First-principles data

At the DFT (r2SCAN) level, heavily doped InSb (F-43m) with 3.12% substitution of Sb by S ([S] = 4.5×10²⁰ cm⁻³) (ordered doping with neutral centers, lattice parameters constrained to undoped r2SCAN+rVV10 values, excluding spin-orbit coupling) (remark: the same calculation in HSE06 missed its lab check; the sampled k-points may miss some valleys) shows an absorption-edge blueshift for the pristine host with as many added electrons and a uniform compensating background of 1.009 eV, an electron optical effective mass (undoped host, same electron concentration, jellium background) of 0.180 m₀ and an unscreened ω_p of the jellium-compensated pristine host at equal electron concentration of 1.86 eV.

At the hybrid DFT (HSE06) level, V_O defect in amorphous In-Ga-Zn oxide, In/Ga/Zn = 10/1/1 (averaged over 4 sites whose O site has 2 In and 1 Zn neighbours, Fermi energy at the CBM, μ taken from ½O2) (remark: a learned potential made the glass; not checked against measurements) shows a formation energy in charge state +2 of 2.12 eV.

At the RPBE//r2SCAN+rVV10 level, the reaction O-H* + (O)2Zr(NMe2)2* → (O)3Zr(NMe2)* + HNMe2 (later ligand exchange; following O-H* + Zr(NMe2)4 → O-Zr(NMe2)3* + HNMe2 and then O-H* + O-Zr(NMe2)3* → (O)2Zr(NMe2)2* + HNMe2; the grafted Zr is bonded to two O and one OH of the surface) on hydroxylated α-Al2O3(0001), with 15.3 bridging OH per nm² (1.37 nm² cell) (remark: not checked against measurements) shows a ΔE_rxn (to separated products) of -0.85 eV, a surface reaction energy before desorption of the gaseous product of -0.89 eV and a ΔE_des (gaseous product) of 0.04 eV.

At the PW6B95-D3(BJ)//ωB97X-D3(BJ) level, the gas-phase ligand exchange ReF6 + SiH2Cl2 → ReClF5 + SiH2ClF (remark: not checked against measurements; strong spin-orbit coupling is left out) shows an activation enthalpy at 298 K relative to the separated reactants on the doublet surface of 95.5 kJ/mol.

At the rev-vdW-DF2 level, an ordered monolayer of the thiol C10H5F17S (R-SH → RS* + H*, R = 1H,1H,2H,2H-perfluorodecyl, H* on a surface anion) on clean (001) surface of monoclinic ZrO2 (grafting density 3.73 molecules/nm², 1 per simulation cell) (remark: this kind of calculation missed its lab check; such tilts were far too large) shows a tilt angle of the tails relative to the surface normal of 21 degrees.

According to r2SCAN+rVV10, the reaction Si-Si + H2S → Si-SH + H-Si of one molecule with one Si-Si bond in amorphous hydrogenated silicon with 10 at.% hydrogen content (simulated as H12Si108) (at one 2.41 Å bond picked as typical, with the attacked Si bonded to 4 Si, and the leaving Si to 4 Si at angles of 90°, 107° and 118° to the bond, at the transition state) (remark: a learned potential made the glass) has a partial charge of the attacked silicon from Bader analysis of 0.33 e, a leaving Si Bader charge of -0.16 e, a partial charge (Bader) on the molecule's S of -0.43 e and a Bader charge of the transferred hydrogen of 0.04 e.

At the DFT (PBEsol) level, an isolated Au atom adsorbed on the basal plane of single-layer 1T-PtSe2 (remark: the same calculation in r2SCAN+rVV10 missed its lab check on metal adatoms) shows an adsorption energy referenced to the isolated gas-phase atom (negative if bound) of -1.696 eV.

According to r2SCAN+rVV10, zb-AlN:Zn,Sn with Zn on 25% and Sn on 25% of cation sites (σ = 0, single SQS configuration, Al24Zn12Sn12N48) has an effective coordination number of aluminum of 3.9, a mean interatomic distance from Al to its bonded neighbors of 1.898 angstrom, an effective coordination number of tin of 4.0, a mean interatomic distance from Sn to its bonded neighbors of 2.056 angstrom, an effective coordination number of zinc of 3.9 and a mean interatomic distance from Zn to its bonded neighbors of 2.033 angstrom.

According to DFT (r2SCAN), an In atom (bonded to 5 O; 3.49 Å from the defect) at an O vacancy (charge 0; the missing O was bonded to 3 In; nearest metals In at 2.3 Å, In at 2.3 Å, In at 2.4 Å, In at 2.8 Å and In at 3.2 Å) in amorphous In-Zn mixed oxide with a molar In-to-Zn ratio of 5:1 (remark: such values missed their lab check, which had only other elements; a learned potential made the glass; the sign means little, as η is near 1) has a ¹¹⁵In quadrupolar coupling constant C_Q of 156 MHz and a quadrupole asymmetry parameter η of 0.95.

At the r2SCAN+rVV10 on rev-vdW-DF2 geometries level, an ordered monolayer of the thiol C7H8S (R-SH → RS* + ½ H2, R = benzyl) on adsorbate-free Mo(110) surface (remark: not checked against measurements; a small difference, which magnifies errors) shows an incremental reaction energy per added molecule (3.58 → 4.09 nm⁻², negative if exothermic) of -2.6 eV and an incremental reaction energy per added molecule (4.09 → 4.77 nm⁻², negative if exothermic) of -2.1 eV.

At the optB88-vdW on rev-vdW-DF2 geometries level, an ordered monolayer of the carboxylic acid C7H6O2 (R-COOH → RCOO* + ½ H2, R = phenyl) on adsorbate-free Al(111) surface (grafting density 4.84 molecules/nm², 2 per simulation cell) (remark: not checked against measurements; noisy by about 0.05 eV) shows a work function of the bare surface of 4.21 eV.

At the RPBE//r2SCAN+rVV10 level, the reaction NH3(g) → N(surface) + 3/2 H2(g) on Ru(10-10) surface carrying 1.1 adsorbed nitrogen atoms per nm², with no termination before adsorption (0.92 nm² slab cell) (remark: r2SCAN+rVV10 missed its lab check; r2SCAN+rVV10's magnetism here may be an artefact) shows a coverage-averaged reaction energy, 0 → this coverage of 0.51 eV.

At the B3LYP-D4/C-PCM with no outer waters level, the water-solvated [Cr(C2O4)(OH)(H2O)3] complex (octahedral, quartet, ligand bound by 2 carboxyl O; ligand, in any protonation state: oxalate) shows a maximum harmonic vibrational wavenumber of 3807 1/cm.

At the rev-vdW-DF2 level, sub-surface interstitial H below Co(0001) in its ferromagnetic state (weakest-bound of 5 H_ads per cell (10.5 nm⁻²) taken to its lowest-energy H_sub site ≤ 2.15 Å deep, the rest remaining H_ads) (remark: this method missed its lab check on pure metals) shows an energy relative to adsorbed H of 0.64 eV.

At the optB86b-vdW on r2SCAN geometries level, Sb diffusion by exchange with a vacancy in RuTi [#221] (Ru-site species + V_Ru pair, chemical-potential range cut off by elemental precipitation or spontaneous vacancies, stability against other compounds not imposed) (remark: the same calculation in r2SCAN missed its lab check; a structure wasn't relaxed in its final electronic state; an upper bound; diffusion in real samples may be far faster) shows an E_a for diffusion, equilibrium c_v, Ru-rich of 6.48 eV and an E_a for diffusion, equilibrium c_v, Ti-rich of 4.95 eV.

According to DFT (r2SCAN), an O atom (bonded to 2 In and 2 Zn; 2.65 Å from the defect) at an O vacancy (charge +2; the missing O was bonded to 3 In and 1 Zn; nearest metals In at 2.0 Å, Zn at 2.3 Å, In at 2.4 Å, In at 2.7 Å and In at 3.5 Å) in amorphous In-Zn mixed oxide with a molar In-to-Zn ratio of 1:3 (remark: such values missed their lab check; a learned potential made the glass; includes a lasting rearrangement of the glass; the sign means little, as η is near 1) has a ¹⁷O quadrupole coupling C_Q (eQV_zz/h) of 2.87 MHz and a quadrupole asymmetry parameter η of 0.99.

At the ωB97M-V/SMD//B3LYP-D4 level, Si–C bond breaking by OH⁻ ions in aqueous solution for SiF3–CH2OH, a cluster model of an unexposed or plasma-treated low-k dielectric film (3 extra explicit H2O, [etchant] = 1 M, associative pathway) (remark: this method missed its lab check) shows a gas-phase electronic energy component of the Gibbs free energy of activation at 25 °C of 165.9 kJ/mol, an implicit-solvent correction to the activation free energy at 25 °C of -18.2 kJ/mol, a vibrational zero-point term in the activation Gibbs energy at T = 25 °C of -12.5 kJ/mol, a thermal enthalpy component of the free energy barrier at 25 °C of -2.5 kJ/mol and an entropic barrier −TΔS‡ at 25 °C of 6.0 kJ/mol.

According to r2SCAN+rVV10, the removal of one surface atom as CI4(g) on H-terminated 4H-SiC(0001) (one H per top Si) with 6.1 H per nm² replaced by I (0.98 nm² slab cell) (remark: not checked against measurements; an upper bound; on the hexagonally stacked one of this polytype's two terraces) has an energy required for removal at the least strongly held site found, any ligands being taken from the surface of 12.61 eV.

According to PBEsol on HSE06 geometries, an N vacancy (charge +3; 4.0 Å into the Al0.25Ga0.75N from the interface at the Ga face (0001) of Al0.25Ga0.75N; nearest its centre are Al at 2.4 Å, Ga at 2.4 Å and Al at 2.4 Å) in a stack of Al2O3 on (0001) Al0.25Ga0.75N (remark: atoms' shifts narrowly missed their lab check; one small model of the interface; the glass has partly ordered) has a defect-induced N 1s XPS binding energy shift in the initial-state approximation for the one atom of the higher-valued of 2 types located 3.3 Å from the center of the defect of 1.43 eV.

According to HSE06 + one-dimensional multiphonon theory, interstitial vanadium neighboring an Au substitutional in Si (elemental silicon) (spin state with total moment 2 μB for defect charge 0 and 3 μB for defect charge -1) (remark: from an extrapolated curve; other routes probably dominate; such values missed their lab check badly, and real capture can be far faster) has a σ_n(T = 300 K) for direct multiphonon capture of an electron at a defect of charge 0 of 4.4e-18 cm², a σ_n(T = 150 K) for direct multiphonon capture of an electron at a defect of charge 0 of 3.9e-19 cm², a σ_n(T = 450 K) for direct multiphonon capture of an electron at a defect of charge 0 of 1.6e-17 cm², a C_n (300 K, direct multiphonon capture, defect charge q = 0 before capture) of 9e-11 cm³/s and an E_a of the electron capture cross section around 300 K, defect initially in charge state 0 of 0.09 eV.

According to harmonic transition-state theory on optB88-vdW//rev-vdW-DF2, the reaction IrCp(CO)2* → Ir(cyclo[CCHCHCHCH])(CO)2* + H* on Ir(111) (remark: the same calculation in rev-vdW-DF2 missed its lab check on barriers; an adsorbate's ring lies on the surface, and has nearly left its metal) has a base-10 logarithm of the forward reaction rate constant in s⁻¹ at 200 °C of 5.9, a base-10 logarithm of the forward reaction rate constant in s⁻¹ at 300 °C of 7.2, a base-10 logarithm of the forward reaction rate constant in s⁻¹ at 400 °C of 8.2 and a common logarithm of the rate constant of the back reaction in s⁻¹ per site, at 300 °C and unit coverages of 3.3.

According to RPBE, germanium diffusion in the Rh lattice (remark: the same calculation in r2SCAN missed its lab check) has a total activation energy for diffusion of 2.86 eV.

At the DFT (r2SCAN) level, O interstitial close to the Ge(001)/HfO2 interface (5.9 Å into the amorphous HfO2 from interface 1, the upper (001) face of Ge against HfO2, bonded to 3 Hf + 1 O at charge 0, bonded to 3 Hf at charge -2, Fermi level at the VBM of Ge, against O2 molecules) (remark: one site in one model; not checked against measurements) shows a defect formation energy in charge state 0 of 0.75 eV and a defect formation energy in charge state -1 of 0.99 eV.

According to DFT (r2SCAN), an In dangling bond (backed by two P and one O) with Si in place of the In near the interface of Al2O3 on In-terminated InP(001) (0.3 Å from interface 2 on the InP side, bottom cation-terminated InP(001) surface in contact with Al2O3) (remark: one site in one model; the defect moves or rebonds away from this site; not checked against measurements) has a passivation reaction energy (negative if exothermic) exchanging atoms with Si and tetragonal In (Fermi level at mid-gap of InP) of 0.02 eV.

According to DD-PBE0 on HSE06 geometries, C on O's site next to Sc on Hf's site in HfO2 [Pca21] (charge 0, spin 1/2, on the O site with 3 Hf at a mean 2.10 Å, about C1 symmetry, nucleus: Sc with 6 O at 2.05 to 2.31 Å and 1 C at 2.21 Å, part of the defect, 2.21 Å from the atom with the most spin) (remark: transition-metal guests' couplings missed their lab check; this charge is never the stable one; the electron may be partly the host's own) has an isotropic component of the ⁴⁵Sc hyperfine interaction of 0.43 MHz and an axial ⁴⁵Sc HFC parameter b (A_∥ = A_iso + 2b) of 4.44 MHz.

According to rev-vdW-DF2, the surface reaction SiBr2_ads → SiBr_ads + Br_ads on tetragonal MoSi2(110) terminated by both Mo and Si atoms (remark: not checked against measurements) has a Δ_rE for separately adsorbed species of -0.07 eV.

According to r2SCAN+rVV10, a Ga dangling bond (two Sb and one O neighbours) near the interface of Al2O3 on Ga-terminated GaSb(001) (0.2 Å into the GaSb from interface 1, the upper cation-terminated (001) face of GaSb against Al2O3, total charge 0, reaction: Ga• + HF → Ga-F + H) (remark: one path at one site in one model; an end point may not be fully relaxed; not checked against measurements) has a reaction energy from isolated reactants to isolated products of 0.62 eV.

At the vdW-DF2 level, SiH2Cl2 on an otherwise clean Cu(110) surface (undissociated, 0.93 molecules/nm²) (remark: the same calculation in r2SCAN+rVV10 missed its lab check; at best metastable, as a reacted form is lower in r2SCAN+rVV10) shows an adsorption energy E_ads (negative = exothermic) of 0.47 eV.

According to ωB97M-V/SMD//B3LYP-D4, aqueous HF/H3O⁺ cleavage of the Si-H bond in SiF3-H (microsolvated by 3 additional H2O, c(preassociated etchant) = 1 mol/L, associative path) (remark: this method missed its lab check) has a ΔE_el(separated reactants → reactant complex) of -22.4 kJ/mol, an electronic energy of the first transition state relative to the separated reactants (Si-F forms, Si-O forms and H transfer) of 5.1 kJ/mol, an electronic energy of the intermediate (IM, adduct) relative to the separated-reactant asymptote of -28.6 kJ/mol, a ΔE_el(TS2, Si–H cleavage + H transfer) vs. separated reactants of 7.5 kJ/mol and an E_el(product complex) − E_el(separated reactants) of -119.1 kJ/mol.

According to DD-r2SCAN, a missing Al atom neighboring Be replacing Al in AlN (aluminium nitride) (ground-state configuration in each charge state) (remark: the spin is unsure; not checked against measurements) has an Ω_rel at q = 0 of 1.9 Å3, a slope of the defect formation energy versus biaxial strain in the (001) plane (tensile positive) for charge state 0 of -5 meV/%, a strain derivative of the defect formation energy for uniaxial stress along [100] (tensile strain positive), charge state 0, minimum over defect orientations of -3 meV/% and a strain derivative of the defect formation energy for uniaxial stress along [100] (tensile strain positive), charge state 0, maximum over defect orientations of 0 meV/%.

According to r2SCAN+rVV10, PH3 on an otherwise clean Nb(110) surface (undissociated, 0.81 molecules/nm²) (remark: partly dissociated, with a bond stretched by over 18%; at best metastable, as a reacted form is lower in r2SCAN+rVV10) has a slab deformation energy of 0.20 eV, a deformation energy of the adsorbate of 0.90 eV, an interaction energy of the deformed adsorbate and surface of -3.19 eV, a nonlocal correlation contribution to the adsorption energy (dispersion) of -0.24 eV, a ΔZPE_ads of -0.06 eV and a highest adsorbate harmonic frequency of 2371 1/cm.

At the hybrid DFT (HSE06) level, an O vacancy with 2 H atoms added near the interface between orthorhombic Hf0.5Zr0.5O2(100) and amorphous SiO2 (a-SiO2 side of interface 1, d = 1.9 Å) (remark: one site in one model; the passivant doesn't stay bonded at the defect; the defect moves or rebonds away from this site; this method missed its lab check) shows an ε(+4/+2) above the valence band of orthorhombic-phase Hf0.5Zr0.5O2 of 1.91 eV.